DFT results

Ca<sub>8</sub>Ir<sub>2</sub>Pt (Cm) / DFT-r2SCAN / average QTAIM charge of Ca 1.15 e / average QTAIM charge of Ir -3.29 e / average QTAIM charge of Pt -2.62 e
Eu<sub>2</sub>Tl<sub>3</sub>In (P3m1) / DFT-r2SCAN / average QTAIM charge of Eu 1.23 e / average QTAIM charge of Tl -0.69 e / average QTAIM charge of In -0.39 e
ZrCuIn (F-43m) / DFT-r2SCAN / average QTAIM charge of Zr 1.51 e / average QTAIM charge of Cu -1.14 e / average QTAIM charge of In -0.37 e
CuSeO4 (Pnma) / DFT-r2SCAN / average QTAIM charge of Cu 1.34 e / average QTAIM charge of Se 2.97 e / average QTAIM charge of O -1.08 e
Ta<sub>2</sub>V<sub>3</sub>Mn (P6<sub>3</sub>/mmc) / DFT-r2SCAN / average QTAIM charge of Ta 0.37 e / average QTAIM charge of V 0.17 e / average QTAIM charge of Mn -1.26 e
Mg6AuZn2 (P-3m1) / DFT-r2SCAN / average QTAIM charge of Mg 1.30 e / average QTAIM charge of Au -2.54 e / average QTAIM charge of Zn -2.62 e
La6SbSe3S2 (C2/m) / r2SCAN+rVV10 / average QTAIM charge of La 1.55 e / average QTAIM charge of Sb -1.67 e / average QTAIM charge of Se -1.48 e / average QTAIM charge of S -1.60 e
SrMgIrO<sub>6</sub> (P312) / DFT-r2SCAN / average QTAIM charge of Sr 1.70 e / average QTAIM charge of Mg 1.76 e / average QTAIM charge of Ir 2.60 e / average QTAIM charge of O -1.01 e